Calculated properties

compound	symmetry	case	theory	remark	surface energy [J/m²]
MnSi₂ (manganese silicide)	No. 123	(100) surface	DFT (r2SCAN)	-	1.9
Mg₃BiN (magnesium bismuth nitride)	No. 221	(100) surface	DFT (r2SCAN)	may be polar	1.0
Li₆MgZnP (lithium magnesium zinc phosphide)	No. 156	(101̄1) surface	DFT (r2SCAN)	-	0.6
Li2Ca6NiCu3As6	P-62m	(10-11) surface, no spin	r2SCAN+rVV10	-	1.1
Tc₂NiRu intermetallic	No. 63	(041) surface, treated as non-magnetic	DFT (r2SCAN)	-	3.0
Al₃MoO₆ (aluminum molybdenum oxide)	No. 148	(101̄4) surface	r2SCAN+U	-	1.7
KGd₂H₂Se₂(101̄2) surface	No. 194	-	DFT (r2SCAN)	-	0.6
covellite CuS(112̄0) surface	-	-	DFT (r2SCAN)	-	0.5
Co2Sn13	P-1	(010) surface, no spin	DFT (r2SCAN)	-	0.6
LiB₂PN₄(101) surface	No. 121	-	DFT (r2SCAN)	-	1.0
HfZrIr2Sb2	P-4m2	(001) surface	DFT (r2SCAN)	may be polar	2.0
IrSi (iridium silicide)	No. 198	(100) surface	DFT (r2SCAN)	-	1.4
Mg₂GaO₂(BO₃)	No. 55	(001) surface	DFT (r2SCAN)	-	1.9
Ta3NbSi2	Cmmm	(130) surface	DFT-PBEsol	-	2.8
AcNi₂As₂ (actinium nickel arsenide)	No. 62	(101) surface, treated as non-magnetic	DFT (r2SCAN)	-	1.1
Zr5Bi3	P63/mcm	(10-12) surface	r2SCAN+rVV10	-	1.1
ordered Ga₀.₅Al₀.₅N(010) surface	No. 26	-	DFT (r2SCAN)	-	1.9
PdS₂O₇(100) surface	No. 63	-	r2SCAN+rVV10	-	0.1
Nb16Co16AlGe12Si3	I-43m	(310) surface, no spin	DFT (r2SCAN)	-	2.8
Mg5Hg3	P63/mcm	(10-11) surface	DFT (r2SCAN)	-	0.7
V3OsBe8	P3m1	(0001) surface	DFT (r2SCAN)	-	3.0
TaNb₂O₆ (tantalum niobium oxide)	No. 136	(100) surface	DFT-PBEsol	perhaps lowered by a distortion	1.1
Cr₂GeO₆(021) surface	No. 62	-	DFT (r2SCAN)	-	0.9
pyrochlore La2Ti2O7	Fd-3m	(331) surface	DFT (r2SCAN)	-	1.0